Calculated properties

[r2SCAN meta-GGA] Nb3Ta2B6 in Cmmm, #65: second-order elastic constant C44 = 247 GPa, second-order elastic constant C55 = 262 GPa, second-order elastic constant C66 = 210 GPa